DFT results

compound & space group & case & functional & remark & result \\
\hline
orthorhombic ordered Ga0.2Al0.8P & Imm2, #44 & on the lattice of GaAl4As5 & GGA-PBEsol & - & mean NN distance 2.458 angstrom; average of the 4 shortest interatomic distances from the P site 2.459 angstrom \\
monoclinic scandium yttrium aluminum nitride (Sc2YAlN4) & C2/m, #12 & on the lattice of Sc2InAlN4 & GGA-PBE & - & mean NN distance 2.167 angstrom; average of the 6 shortest interatomic distances from the Y site 2.305 angstrom \\
alpha-germanium nitride & - & -2.25% uniaxial strain along [1-100], other dimensions held & GGA-PBEsol & - & mean NN distance 1.822 angstrom; minimum first-shell distance around N 1.814 angstrom; distance from nitrogen to the furthest atom in its first coordination sphere 1.843 angstrom \\
trigonal ordered Sn0.875Si0.125 & P3m1, #156 & +1.5% biaxial strain in the (10-10) plane, other dimensions held & r²SCAN & - & mean NN distance 2.768 angstrom; minimum first-shell distance around Sn 2.631 angstrom; distance from tin to the furthest atom in its first coordination sphere 2.899 angstrom \\
tetragonal silver indium sulfide (AgInS2) & I-42d, #122 & on the lattice of AgInSe2 & GGA-PBE & - & mean NN distance 2.626 angstrom; average of the 4 shortest interatomic distances from the S site 2.661 angstrom \\
SbB2N3 & P-6m2 & on the lattice of AlB2N3 & rev-vdW-DF2 & - & mean NN distance 1.600 angstrom; average of the 3 shortest interatomic distances from the Sb site 1.600 angstrom \\
rhombohedral manganese carbonate (MnCO3) & R-3c, #167 & on the lattice of ZnCO3 & GGA-PBEsol & - & mean NN distance 1.450 angstrom; average of the 6 shortest interatomic distances from the Mn site 2.107 angstrom \\
rhombohedral gallium indium oxide (GaInO3) & R-3, #148 & on the lattice of ScInO3 & r²SCAN & - & mean NN distance 2.059 angstrom; average of the 6 shortest interatomic distances from the Ga site 2.079 angstrom \\
Ta3Mo & P2/m & on the lattice of W3Mo & GGA-PBEsol & - & mean NN distance 2.707 angstrom; average of the 8 shortest interatomic distances from the Ta site 2.731 angstrom \\
orthorhombic ordered Sn0.5Si0.5O2 & Cmmm, #65 & on the lattice of GeSiO4 & GGA-PBEsol & - & mean NN distance 1.754 angstrom; average of the 6 shortest interatomic distances from the Sn site 1.949 angstrom \\
tetragonal lutetium scandium aluminum oxide (LuScAl2O6) & I-42m, #121 & on the lattice of LaScAl2O6 & GGA-PBEsol & - & mean NN distance 1.967 angstrom; average of the 20 shortest interatomic distances from the Lu site 2.863 angstrom \\
AuSn2Sb2 & C222 & - & r²SCAN & doubtful: the cells may differ in a second way, such as a distortion that only some of them made, so their differences needn't come from the stated change & mean NN distance 2.832 angstrom \\
SnTiS2Se2 & - & two-dimensional (2D) nanosheet & GGA-PBE & - & mean NN distance 2.519 angstrom; vertical distance between the top and bottom atoms 3.017 angstrom; lattice parameter a 3.583 angstrom; unit cell dimension b 6.512 angstrom; average of the 6 shortest interatomic distances from the Ti site 2.535 angstrom \\
PtNi3Ge2Si2 & P4mm & -3% biaxial strain in the (001) plane, other dimensions held & GGA-PBE & - & mean NN distance 2.361 angstrom; distance from platinum to the furthest atom in its first coordination sphere 2.800 angstrom \\
monoclinic ordered Ga2S1.5Te1.5 & C2/m, #12 & on the lattice of Sb4S3Te3 & r2SCAN+rVV10 & - & mean NN distance 2.561 angstrom; d_avg (Ga site to first-shell neighbours) 2.681 angstrom \\
monoclinic molybdenum chromium silicide (MoCrSi2) & P21, #4 & -2.4% biaxial strain in the (001) plane, other dimensions held & GGA-PBEsol & - & mean NN distance 2.332 angstrom; minimum first-shell distance around Si 2.286 angstrom; distance from silicon to the furthest atom in its first coordination sphere 3.039 angstrom \\
trigonal scandium aluminum nitride (Sc2AlN3) & P-3m1, #164 & +1.6% uniaxial strain along [0001], other dimensions held & GGA-PBEsol & - & mean NN distance 2.166 angstrom; minimum first-shell distance around Al 2.114 angstrom; distance from aluminum to the furthest atom in its first coordination sphere 2.114 angstrom \\
1T-titanium ditelluride & - & on the lattice of ZrTe2 & PBE+D3(BJ) & - & mean NN distance 2.796 angstrom; average of the 6 shortest interatomic distances from the Ti site 2.796 angstrom \\
cubic ordered Zr0.75Ti0.25C & Pm-3m, #221 & on the lattice of HfZr3C4 & r²SCAN & - & mean NN distance 2.347 angstrom; average of the 6 shortest interatomic distances from the Ti site 2.347 angstrom \\
rhombohedral InAlPAs & R3m, #160 & on the lattice of InGaPAs & GGA-PBEsol & - & mean NN distance 2.472 angstrom; average of the 4 shortest interatomic distances from the Al site 2.446 angstrom \\
monoclinic ordered In0.25Ga0.75N & Cm, #8 & +3% biaxial strain in the (100) plane, other dimensions held & GGA-PBEsol & - & mean NN distance 2.000 angstrom; minimum first-shell distance around Ga 1.955 angstrom; distance from gallium to the furthest atom in its first coordination sphere 2.073 angstrom \\
orthorhombic SZO & Pnma, #62 & +2.25% biaxial strain in the (001) plane, other dimensions held & GGA-PBEsol & - & mean NN distance 2.201 angstrom; minimum first-shell distance around O 2.110 angstrom; distance from oxygen to the furthest atom in its first coordination sphere 2.130 angstrom \\
monoclinic ordered In2S1.5Se1.5 & P2/m, #10 & +3% biaxial strain in the (001) plane, other dimensions held & r2SCAN+D3(BJ) & - & mean NN distance 2.648 angstrom; minimum first-shell distance around In 2.555 angstrom; distance from indium to the furthest atom in its first coordination sphere 2.964 angstrom \\
PtPd2Ni3Si3 & Amm2 & +2.25% shear strain between [010] and [001] & GGA-PBE & - & mean NN distance 2.367 angstrom; minimum first-shell distance around Pd 2.438 angstrom; distance from palladium to the furthest atom in its first coordination sphere 2.787 angstrom \\
orthorhombic niobium(V) oxide (Nb2O5) & Pmm2, #25 & +4.5% biaxial strain in the (001) plane, other dimensions held & GGA-PBE & - & mean NN distance 1.978 angstrom; minimum first-shell distance around O 1.910 angstrom; distance from oxygen to the furthest atom in its first coordination sphere 2.190 angstrom \\
orthorhombic ordered Ta0.5Nb0.5 & Cmmm, #65 & +0.75% shear strain between [010] and [001] & GGA-PBEsol & - & mean NN distance 2.835 angstrom; minimum first-shell distance around Ta 2.835 angstrom; distance from tantalum to the furthest atom in its first coordination sphere 2.841 angstrom \\
rhombohedral lead tin arsenide (PbSnAs2) & R3m, #160 & on the lattice of PbGeAs2 & PBE+D3(BJ) & - & mean NN distance 2.629 angstrom; average of the 4 shortest interatomic distances from the Sn site 2.610 angstrom \\
Bi2Sb2Se3Te3 & Pm & +3% shear strain between [100] and [010] & PBE+D3(BJ) & - & mean NN distance 2.938 angstrom; minimum first-shell distance around Te 2.967 angstrom; distance from tellurium to the furthest atom in its first coordination sphere 3.226 angstrom \\
orthorhombic IrAg intermetallic & Cmmm, #65 & on the lattice of CoAg & GGA-PBEsol & - & mean NN distance 2.609 angstrom; average of the 10 shortest interatomic distances from the Ir site 2.662 angstrom \\
hexagonal magnesium copper oxide (MgCuO2) & P-6m2, #187 & +2% biaxial strain in the (0001) plane & r²SCAN & doubtful: the k-mesh, or the interpolation on it, may be too coarse & mean NN distance 2.009 angstrom; minimum first-shell distance around Cu 2.009 angstrom; distance from copper to the furthest atom in its first coordination sphere 2.064 angstrom \\
monoclinic HfZr2SiO8 & Cm, #8 & on the lattice of HfZr2TiO8 & r²SCAN & - & mean NN distance 1.951 angstrom; average of the 6 shortest interatomic distances from the Si site 1.878 angstrom \\
tetragonal chromium molybdenum oxide (CrMoO6) & P4mm, #99 & on the lattice of WMoO6 & GGA-PBE & doubtful & mean NN distance 1.750 angstrom; average of the 5 shortest interatomic distances from the Cr site 1.800 angstrom \\